Calculated properties

transition-state theory on optB88-vdW//r2SCAN+rVV10 run on pristine Ru(0001), reaction [C4H10O3P]* + HfI4 → I* + [C4H10O3P]HfI3* at a full inhibitor layer of butylphosphonic acid (bound by BuPO3H2 → PC4H10O3* + ½ H2; 5.7 per nm²), less one molecule per cell,, lateral cell area 1.57 nm², under 10 Pa of gas (remark: not checked against measurements; from a constrained structure, not a true saddle; includes a rearrangement of the surface; the reference layer relaxed to a lower form; the top may be a constrained point on the way into the layer; with estimated vibrations) finished: Arrhenius E_a of the reaction from the adsorbed state at 250 °C = 1.40 eV, log10 of the forward rate constant from the adsorbed state (s⁻¹) at 250 °C = -0.1, base-10 logarithm of the reactive sticking coefficient, 250 °C = -12.6
RPBE-D3//r2SCAN+rVV10 run on NH2 adsorbed on dried amorphous SiO2, with strained, exposed Si and 1.4 free OH per nm², coverage 0.69 per nm², intact (remark: the same calculation in r2SCAN+rVV10 missed its lab check; one small patch, and a learned potential made the glass; the surface is metastable, as it has a lower form) finished: adsorption energy E_ads (negative = exothermic) = -1.41 eV
r2SCAN with HSE06 band edges run on fluorite CaF₂, Mg replacing Ca (remark: the carriers may be the host's own; a charge may not be stable; a further charge may be stable) finished: maximum stable charge state = 0.00 e
harmonic transition-state theory on optB88-vdW//rev-vdW-DF2 run on BHCl* dissociation to BH* + Cl* at the (211) surface of rhodium (remark: the same calculation in rev-vdW-DF2 missed its lab check on barriers) finished: log10 of the forward rate constant in s⁻¹ at 200 °C = 10.4, log10 of the forward rate constant in s⁻¹ at 300 °C = 10.8, log10 of the forward rate constant in s⁻¹ at 400 °C = 11.0, log10 of the backward rate constant in site⁻¹ s⁻¹ at 300 °C and unit coverages = 4.1
r2SCAN run on near-interfacial oxygen vacancy in the Al₂O₃/GaN(0001) system, 1.1 Å into the amorphous Al2O3 from interface 1, the Ga face, (0001), of GaN against Al2O3, total charge 0, reaction: the O vacancy + H2 → 2 H on its cations (remark: one path at one site in one model; only H's modes are counted, with one too many at the saddle; not checked against measurements) finished: zero-point energy correction to the forward activation energy, with hydrogen = -0.015 eV, forward-barrier shift from zero-point motion with deuterium = -0.011 eV, zero-point contribution to the barrier of the back reaction with hydrogen = 0.006 eV, ZPVE correction to the reverse reaction barrier with D = 0.005 eV, ZPE correction to the reaction energy (H) = -0.022 eV, zero-point energy contribution to ΔE of reaction, with deuterium = -0.015 eV
RPBE//rev-vdW-DF2 run on CCCHCHCC* dissociation into CCHCHCC* and C* on Mo(111) (remark: not checked against measurements) finished: reaction energy for separately adsorbed reactants and products = 0.61 eV
r2SCAN+rVV10 on rescaled r2SCAN geometries run on CuAl2 (I4/mcm), B trapped at a vacancy of Cu, B next to 2 Cu and 8 Al, including the vacancy's formation, B taken from B2H6 with release of H2, removed Cu referred to the pure element (remark: not checked against measurements) finished: heat of solution without zero-point correction = 1.61 eV, ZPE-corrected solution energy (ZPE from r2SCAN) = 1.22 eV
ωB97M(2) with measured sublimation enthalpies and rev-vdW-DF2's formation energy of the solid run on reaction Co(EtCp)2(g) + 2 SiH3CH3(g) → CoSi2(s) + 2 cyclo[C(CHCH3)CHCHCHCH](g) + C2H4(g) + 5 H2(g) (remark: the same calculation in ωB97M-V missed its lab check) finished: Δ_rH(298 K) = 3.37 eV
HSE06 run on interstitial H in amorphous InGaZnO4 of low density (4.75 g/cm³), 168-atom sample no. 6, Fermi level at the conduction band minimum, against ½H2 (remark: a learned potential made the glass; the activation energy is too high, to judge by measurements) finished: E_form,min + E_mig (long-range), charge +1 = 0.49 eV
r2SCAN+rVV10 with HSE06 band edges run on As₂Se₃ (C2/m), interstitial Cr, at the chemical-potential limit giving the lowest formation energy, Δμ(Cr) = -1.87 eV (elemental reference) (remark: a lower state may be missing; not checked against measurements) finished: midgap formation energy = 1.85 eV
r2SCAN run on wurtzite AlN (P63mc), B on Al's site next to Li on Al's site, in its lowest form at each charge (remark: not checked against measurements) finished: relaxation volume in charge state 0 = -6.2 Å3, formation energy sensitivity to equibiaxial tensile strain in the (001) plane for the defect with charge 0, ∂E_form/∂ε = 69 meV/%, strain derivative of the defect formation energy for uniaxial stress along [100] (tensile strain positive), charge state 0, minimum over defect orientations = 9 meV/%, highest slope of formation energy vs. tensile strain among defect orientations, uniaxial stress along [100], charge 0 = 45 meV/%
r2SCAN-D4//ωB97X-D3(BJ) run on the gas-phase dissociative ionization e⁻ + MoF4 → MoF3 + F⁺ + 2 e⁻ (remark: not checked against measurements) finished: thermochemical onset at 0 K = 22.23 eV